Computed values

Calculations on elpasolite caesium lithium yttrium chloride (Fm-3m) (under an applied pressure of 3 GPa) with LDA yield a lowest optical phonon at the zone centre (negative if imaginary) of 55.70 cm⁻¹ and a mean electronic relative permittivity of 3.442.
With r²SCAN, we obtain for stannite copper cadmium tin sulphide a lowest optical phonon at the zone centre (negative if imaginary) of 59.30 cm⁻¹.
With GGA-PBE, we obtain for hexagonal diamond Sn (P63/mmc) a lowest optical phonon at the zone centre (negative if imaginary) of 29.84 cm⁻¹.
With Stillinger-Weber (force field), we obtain for ordered Hg0.25Cd0.75S0.75Se0.25 (P3m1) a lowest optical phonon at the zone centre (negative if imaginary) of 48.23 cm⁻¹.
Calculations on ordered Ga0.25Al0.75N (P3m1) (uniaxial strain ∥ [0001]: +1.6%, transverse dimensions constant) with GGA-PBEsol yield a lowest optical phonon at the zone centre (negative if imaginary) of 129.3 cm⁻¹, a mean electronic relative permittivity of 4.887, a long-wavelength refractive index (mean over directions) of 2.211 and a birefringence (extraordinary less ordinary index) of 0.053.
With GGA-PBE, we obtain for ordered CdS0.5Se0.5 (P3m1) a lowest optical phonon at the zone centre (negative if imaginary) of 37.96 cm⁻¹.
Calculations on wurtzite gallium mononitride with GGA-PBE yield a lowest optical phonon at the zone centre (negative if imaginary) of 136.0 cm⁻¹, a mean electronic relative permittivity of 5.965 and a long-wavelength refractive index (mean over directions) of 2.442. In experiments on GaN (P63mc), the electronic permittivity is 5.3 and the refractive index is 2.4 (hexagonal).
Calculations on Pt4AgPdSn2 (R3m) with PET-OMat-S (machine-learned potential) yield a lowest optical phonon at the zone centre (negative if imaginary) of 27.38 cm⁻¹.
Calculations on KLaTi2O6 (Amm2) with LDA (remark: doubtful) yield a lowest optical phonon at the zone centre (negative if imaginary) of 76.46 cm⁻¹.
With GGA-PBE, we obtain for SrHfSb2Se2 (P4mm) a lowest optical phonon at the zone centre (negative if imaginary) of -59.25 cm⁻¹.
Calculations on YAsGa4Al2N8 (I-4m2) with PET-OMat-S (machine-learned potential) yield a lowest optical phonon at the zone centre (negative if imaginary) of 103.6 cm⁻¹.
With MACE-MPA-0 (machine-learned potential), we obtain for Ag2SnWS6 (R3) a lowest optical phonon at the zone centre (negative if imaginary) of 29.27 cm⁻¹.